DFT results

disordered RuO2 layer on Ru(0001), with 3.8 OH per nm² (a model of ruthenium's native oxide), HfCl4 adsorbed on a full inhibitor layer of (dimethylamino)trimethylsilane (bound by SiMe3(NMe2) + H* → SiC3H9* + C2H7N; 2.5 per nm²), less one molecule per cell,, 1.57 nm² cell by r2SCAN+rVV10 (remark: one patch of a glass that a learned potential made) -> closest approach of the molecule's Cl to any surface Ru atom 2.35 Å, closest approach of the molecule's Hf to any surface O atom 2.10 Å, precursor Hf height above the top non-hydrogen atom of the undisturbed layer -0.7 Å, total Bader charge of the adsorbed molecule 0.15 e
bare Ru(0001) slab, dichlorobis(cyclopentadienyl)hafnium adsorbed on a full inhibitor layer of (dimethylamino)trimethylsilane (bound by SiMe3(NMe2) → SiC5H14N* + ½ H2; 1.9 per nm²), less one molecule per cell,, 1.57 nm² periodic slab model by r2SCAN+rVV10 -> closest approach of the molecule's Cl to any surface Ru atom 2.51 Å, closest approach of the molecule's Hf to any surface Ru atom 2.83 Å, precursor Hf height above the top non-hydrogen atom of the undisturbed layer -1.8 Å, total Bader charge of the adsorbed molecule -0.32 e